formula  functional  remark  E_ads (free-atom reference) after it has entered or rearranged the surface [eV]
isolated Co adatom on Ta(110) with 25% Ni in the top layer  PBEsol  the same calculation in r2SCAN+rVV10 missed its lab check on metal adatoms; functionals disagree on its spin; the added element's arrangement is assumed; one such structure, met by chance  -5.676
a single Zr adatom at a close-packed step of Ni(100)  RPBE  the same calculation in r2SCAN+rVV10 missed its lab check on metal adatoms; one such structure, met by chance  -6.874
one adsorbed aluminum atom at a step with a triangular microfacet (B type) on the (111) surface of silver  r2SCAN+rVV10  this method missed its lab check on metal adatoms; one such structure, met by chance  -3.825
single W atom adsorbed on the Pt(111) surface at 1/4 ML N coverage  r2SCAN+rVV10  this method missed its lab check on metal adatoms; the program warned about an electronic state; the added element's arrangement is assumed; one such structure, met by chance  -8.013
a single Zr adatom on Cu(110)  r2SCAN+rVV10  this method missed its lab check on metal adatoms; one such structure, met by chance  -5.579
a single Mn adatom on bare wurtzite ZnO(10-10)  r2SCAN+rVV10  this method missed its lab check on metal adatoms; one such structure, met by chance  -3.227
one adsorbed tin atom at a step with a triangular microfacet (B type) on the (0001) surface of titanium  PBEsol  the same calculation in r2SCAN+rVV10 missed its lab check on metal adatoms; one such structure, met by chance  -5.653